Within r²SCAN ΔSCF on r²SCAN+rVV10 geometries, a surface Ti atom (bonded to 5 N, and to B of the adsorbate; 0.1 Å below the adsorbate-free surface's top heavy atom) beside the adsorbed product of the step BCl3 → BCl2* + Cl* on bare (100) face of TiN (coverage 0.86 × 10¹⁴ cm⁻²) (remark: its lab check passed, but had no case like this; its calibration, in a metal, may not carry over; the product may have lower forms) is found to have a binding energy of the Ti 2p3/2 photoemission line (zero at the Fermi level, calibrated using one measured line) of 454.68 eV.

A surface Ti atom (bonded to H and 9 Ti; 0.1 Å below the adsorbate-free surface's top heavy atom; one of 2 alike) beside the adsorbed product of the step SiH4 → SiH3* + H* on Ti(0001) (clean surface) (coverage 0.84 × 10¹⁴ cm⁻²) was studied in RPBE ΔSCF on r²SCAN+rVV10 geometries (remark: its lab check passed, but had no case like this; the product may have lower forms), where its binding energy of the Ti 2p3/2 photoemission line (zero at the Fermi level, calibrated using one measured line) equals 453.74 eV and its Ti 2p3/2 chemical shift referenced to the substrate's own Ti 2p3/2 line equals 0.00 eV.

A surface Ti atom (bonded to 5 O, and to N of the adsorbate; 1.5 Å below the adsorbate-free surface's top heavy atom; one of 2 alike) beside intact adsorbed Hf(NMe2)4 on hydroxylated anatase TiO2(001), with 4.7 terminal OH per nm² (coverage 0.78 per nm²) was studied in PBEsol ΔSCF on r²SCAN+rVV10 geometries (remark: its lab check passed, but had no case like this; the real surface's full reconstruction is left out; its calibration, in a metal, may not carry over; at best metastable, as a reacted form is lower; less sure, as electrons probably drifted into a level that the hole pulls down; less sure for a transition metal in a compound), where its BE(Ti 2p3/2) relative to E_vac of the surface prior to adsorption (single-line experimental calibration) equals 462.72 eV.